First-principles data

Crystal & Space group & Case & Theory & Remark & Result & measured \\
\hline
GeMoSi & I4mm, #107 & - & GGA-PBE & - & N(E) within ~0.2 eV of E$_{F}$ 0.119 states/eV per atom & - \\
HfTi3N2 & Amm2 & (010) surface, 3.5 Å film & GGA-PBE & - & N(E) within ~0.2 eV of E$_{F}$ 0.818 states/eV per atom & - \\
MnSe & - & (001) film, about 8 Å thick & PW91 & not the ground state & N(E) within ~0.2 eV of E$_{F}$ 0.381 states/eV per atom; spin polarization near the Fermi level -18.74 %; largest local spin magnetic moment μ$_{spin}$ 4.165 Bohr magnetons & - \\
C54 titanium disilicide & - & - & GGA-PBE & - & N(E) within ~0.2 eV of E$_{F}$ 0.375 states/eV per atom & - \\
TaW(100) surface & Cmmm, #65 & 4.9 Å thick film & GGA-PBE & - & N(E) within ~0.2 eV of E$_{F}$ 1.338 states/eV per atom & - \\
MoC & - & (11-20) film, about 7 Å thick, with Si for the outermost C & LDA & - & N(E) within ~0.2 eV of E$_{F}$ 0.609 states/eV per atom & - \\
orthorhombic palladium monosilicide(001) surface & - & 6.2 Å thick film & GGA-PBE & - & N(E) within ~0.2 eV of E$_{F}$ 0.467 states/eV per atom & - \\
Se$_{4}$TaW & C2/m, #12 & atomically thin sheet, number of layers: 1 & LDA & - & N(E) within ~0.2 eV of E$_{F}$ 0.555 states/eV per atom & - \\
δ-titanium hydride(111) surface & Fm-3m, #225 & 23.0 Å thick film & r²SCAN & - & N(E) within ~0.2 eV of E$_{F}$ 0.602 states/eV per atom & - \\
gold & - & slab cut parallel to the (111) plane, ~12 Å thick, outermost Au replaced by Ag & GGA-PBEsol & doubtful & N(E) within ~0.2 eV of E$_{F}$ 0.288 states/eV per atom & - \\
WMo2 & P-3m1 & (0001) surface, 10.9 Å film & GGA-PBEsol & - & N(E) within ~0.2 eV of E$_{F}$ 0.671 states/eV per atom & - \\
lithium nickel oxide(001) surface & I4$_{1}$/amd, #141 & 8.3 Å thick film & GGA-PBE & - & N(E) within ~0.2 eV of E$_{F}$ 0.486 states/eV per atom & - \\
Ta2NbC3 & P-3m1 & - & LDA & - & N(E) within ~0.2 eV of E$_{F}$ 0.297 states/eV per atom; arithmetic mean of the Voigt and Reuss shear moduli 232.0 GPa; VRH-averaged elastic modulus E 570.7 GPa; elastic stiffness constant C$_{11}$ 645.8 GPa; elastic stiffness constant C$_{12}$ 181.2 GPa; elastic stiffness constant C$_{13}$ 229.4 GPa & - \\
bcc iron(110) surface & Im-3m, #229 & 13.8 Å thick film & GGA-PBE & - & N(E) within ~0.2 eV of E$_{F}$ 1.047 states/eV per atom; spin polarization near the Fermi level 23.34 %; largest local spin magnetic moment μ$_{spin}$ 2.488 Bohr magnetons & - \\
CoPd & P-6m2 & - & GGA-PBEsol & - & N(E) within ~0.2 eV of E$_{F}$ 1.029 states/eV per atom; average Fermi velocity 3.305 10⁵ m/s; spin polarization near the Fermi level -73.70 %; largest local spin magnetic moment μ$_{spin}$ 1.912 Bohr magnetons & CoPd (phase not stated): ordered moment 2 μB (for Co, neutron diffraction) \\
CMoW(11-20) surface & R3m, #160 & 6.0 Å thick film & GGA-PBE & - & N(E) within ~0.2 eV of E$_{F}$ 0.837 states/eV per atom & - \\
Pd$_{7}$Se$_{2}$(010) surface & P2$_{1}$/c, #14 & 10.7 Å thick film & GGA-PBEsol & - & N(E) within ~0.2 eV of E$_{F}$ 0.605 states/eV per atom & - \\
ordered Ta$_{0.6}$Nb$_{0.4}$C(010) surface & Immm, #71 & 6.7 Å thick film & GGA-PBE & - & N(E) within ~0.2 eV of E$_{F}$ 0.315 states/eV per atom & - \\
C$_{2}$TaTi(11-20) surface & R-3m, #166 & 4.6 Å thick film & r²SCAN & - & N(E) within ~0.2 eV of E$_{F}$ 0.452 states/eV per atom & - \\
CdInLiNi(110) surface & F-43m, #216 & 9.0 Å thick film & GGA-PBEsol & - & N(E) within ~0.2 eV of E$_{F}$ 0.438 states/eV per atom & - \\
CNTi$_{2}$ & R-3m, #166 & - & GGA-PBE & - & N(E) within ~0.2 eV of E$_{F}$ 0.323 states/eV per atom; average Fermi velocity 6.138 10⁵ m/s & - \\
fct iron platinum(110) surface & - & 11.4 Å thick film & LDA (VWN) & - & N(E) within ~0.2 eV of E$_{F}$ 0.870 states/eV per atom; largest local spin magnetic moment μ$_{spin}$ 3.050 Bohr magnetons & - \\
C16 FeZr$_{2}$(101) surface & - & 10.4 Å thick film & r²SCAN & - & N(E) within ~0.2 eV of E$_{F}$ 1.045 states/eV per atom & - \\
manganese ditelluride(001) surface & Pa-3, #205 & 12.8 Å thick film & LDA & - & N(E) within ~0.2 eV of E$_{F}$ 0.602 states/eV per atom; spin polarization near the Fermi level 6.06 %; largest local spin magnetic moment μ$_{spin}$ 3.490 Bohr magnetons & - \\